With PBEsol, we obtain for P21/c Hf0.5Zr0.5O2 co-doped with 12.5% Gd and 6.25% Ti on the cation sublattice, charge-compensated by vacancies on 3.12% of O sites (fully relaxed Hf13Zr13Gd4Ti2O62 supercell, one special quasi-random structure) (remark: not checked against measurements; the polar phase is strongly distorted) an energy above the polar orthorhombic phase (Pca2_1) of -25.2 meV per formula unit.